Computed values

Task: estimate the PET-OMat-S (machine-learned potential) result for neutral antisite Sn on the In sublattice in InNiSn in F4̄3m (24-atom cell, from the pure elements).
Answer: formation energy E_f -0.04 eV

Q: What does PET-OMAD-S (machine-learned potential) give for a neutral Se vacancy (site 1 of 3) in NaPSe3 in P-1 (30-atom cell, from the pure elements)?
A: The formation energy E_f is 1.02 eV.

Task: estimate the r²SCAN result for neutral O in an interstitial position in K₂CdN₁₂ in C2/m (45-atom cell, from the pure elements) (remark: doubtful: it includes the strain energy of another functional's geometry).
Answer: formation energy E_f -0.12 eV

Task: estimate the vdW-DF result for a neutral Al vacancy in Pd5Au2Al in I4/mmm (32-atom cell, from the pure elements) (remark: doubtful: it includes the strain energy of another functional's geometry).
Answer: formation energy E_f 3.49 eV

Task: estimate the OFR2 result for neutral antisite Mg on the La sublattice (next to 12 La) in MgLa₇ in Fm3̄m (32-atom cell, Mg-rich) (remark: doubtful: it includes the strain energy of another functional's geometry).
Answer: formation energy E_f 0.05 eV

Q: What does r2SCAN+SOC give for a neutral Ag-on-Cu antisite (site 1 of 3) in CaAg2Cu9 in C2/m (36-atom cell, from the pure elements) (remark: doubtful: it includes the strain energy of another functional's geometry)?
A: The formation energy E_f is 0.42 eV.

Task: estimate the r2SCAN+rVV10 result for a neutral vacant Te site in Pb₇SSe₄Te₂ in C2/m (42-atom cell, from the pure elements).
Answer: formation energy E_f 2.37 eV

Task: estimate the r²SCAN result for a neutral vacant Ti site in TiNbZn₂ in P4/mmm (32-atom cell, from the pure elements).
Answer: formation energy E_f 2.66 eV

Task: estimate the PBEsol result for neutral antisite Bi on the Mo sublattice (5-fold site) in CuBiMo₂O₈ in P1 (36-atom cell, from the pure elements).
Answer: formation energy E_f 4.33 eV

Task: estimate the N12 result for a neutral vacant O site (next to 1 Mn, 3 Na and 2 Sn) in Na₂MnSnO₄ in P2/m (32-atom cell, from the pure elements) (remark: doubtful: it includes the strain energy of another functional's geometry).
Answer: formation energy E_f 4.12 eV

Task: estimate the r2SCAN+D3(BJ)+SOC result for a neutral Ne interstitial in TiTaAlC in P-6m2 (32-atom cell, from the pure elements) (remark: doubtful: it includes the strain energy of another functional's geometry).
Answer: formation energy E_f 5.34 eV

Task: estimate the r²SCAN result for neutral antisite Rh on the Ga sublattice in RuRhGa₂ in P4/mmm (32-atom cell, from the pure elements).
Answer: formation energy E_f 1.85 eV

Task: estimate the PET-OMat-S (machine-learned potential) result for a neutral Ag vacancy in Mg9AgIn2 in P4/mmm (48-atom cell, from the pure elements).
Answer: formation energy E_f 1.08 eV

Q: What does PBEsol give for a neutral P-on-Bi antisite in Ti2PBi in P63/mmc (32-atom cell, from the pure elements)?
A: The formation energy E_f is -1.03 eV.

Task: estimate the LDA result for a neutral vacant As site (next to 3 Pd and 6 Y) in YPdAs in P31m (27-atom cell, from the pure elements) (remark: doubtful: it includes the strain energy of another functional's geometry).
Answer: formation energy E_f 4.44 eV

Q: What does HSE06 give for a neutral vacant Sn site in a sheet of InSnSe₃ (30-atom cell, from the pure elements) (remark: doubtful: it includes the strain energy of another functional's geometry)?
A: The formation energy E_f is 1.90 eV.

Task: estimate the LDA result for neutral Ne in an interstitial position in Pd₂SnSe₃ in P3̄ (36-atom cell, from the pure elements) (remark: doubtful: it includes the strain energy of another functional's geometry).
Answer: formation energy E_f 1.21 eV

Q: What does vdW-DF2 give for a neutral vacant Ga site (site 6 of 6) in Ga₆PSb₅ in P3m1 (36-atom cell, from the pure elements) (remark: doubtful: it includes the strain energy of another functional's geometry)?
A: The formation energy E_f is 0.26 eV.

Task: estimate the PET-OMat-S (machine-learned potential) result for a neutral vacant C site (next to 3 Si and 1 Sn) in Sn₂Si₄C₃Ge₃ in P1 (24-atom cell, from the pure elements).
Answer: formation energy E_f 0.23 eV

Q: What does LDA give for a neutral Sc vacancy (site 4 of 5) in YSc5AlN7 in Cm (42-atom cell, from the pure elements) (remark: doubtful: it includes the strain energy of another functional's geometry)?
A: The formation energy E_f is 9.96 eV.

Q: What does r2SCAN+SOC give for neutral antisite Hf on the Ta sublattice in HfTaB₄ in P6/mmm (54-atom cell, from the pure elements) (remark: doubtful: it includes the strain energy of another functional's geometry)?
A: The formation energy E_f is -1.21 eV.

Q: What does rMS-RPBEl give for a neutral Bi vacancy in Cs2Lu2Bi2S in I4/mmm (35-atom cell, from the pure elements) (remark: doubtful: it includes the strain energy of another functional's geometry)?
A: The formation energy E_f is 2.10 eV.

Q: What does TPSS give for a neutral vacant P site (site 2 of 2) in KNaMg₂P₂ in P4mm (24-atom cell, from the pure elements) (remark: doubtful: it includes the strain energy of another functional's geometry)?
A: The formation energy E_f is 3.83 eV.

Q: What does r²SCAN give for a neutral O interstitial in Mg6CrMnO8 in P4/mmm (32-atom cell, from the pure elements)?
A: The formation energy E_f is 0.81 eV.

Q: What does PBEsol give for a neutral vacant O site in SrScPO in Pmc2₁ (32-atom cell, from the pure elements)?
A: The formation energy E_f is 6.68 eV.

Task: estimate the PBEsol result for neutral antisite Pd on the Se sublattice in YPd₃Se₄ in Pm3̄n (32-atom cell, from the pure elements).
Answer: formation energy E_f 2.16 eV

Q: What does SG4 give for neutral antisite Ta on the Ru sublattice (next to 8 Ru and 4 Ti) in TiTaRu₆ in P4/mmm (32-atom cell, from the pure elements) (remark: doubtful: it includes the strain energy of another functional's geometry)?
A: The formation energy E_f is -0.87 eV.

Q: What does PBEsol give for a neutral vacant Y site (site 1 of 2) in Y₂Sc₃AlN₆ in C2 (48-atom cell, from the pure elements) (remark: doubtful)?
A: The formation energy E_f is 8.36 eV.

Task: estimate the r²SCAN result for neutral antisite Ga on the In sublattice in ordered In₀.₅Ga₀.₅As in P4̄m2 (32-atom cell, from the pure elements).
Answer: formation energy E_f -0.12 eV

Task: estimate the MACE-MPA-0 (machine-learned potential) result for a neutral vacant Se site (next to 2 Mo and 1 V) in WMo₂VSe₈ in Pmm2 (24-atom cell, from the pure elements) (remark: doubtful: it includes the strain energy of another functional's geometry).
Answer: formation energy E_f 2.24 eV

Q: What does HSE06 give for a neutral Ni vacancy in Ta2V3Ni in R-3m (24-atom cell, from the pure elements) (remark: doubtful: it includes the strain energy of another functional's geometry)?
A: The formation energy E_f is 3.11 eV.

Q: What does HSE06 give for a neutral Zr-on-S antisite (5-fold site) in Sc6ZrS8 in Fm-3m (30-atom cell, from the pure elements) (remark: doubtful: it includes the strain energy of another functional's geometry)?
A: The formation energy E_f is 3.89 eV.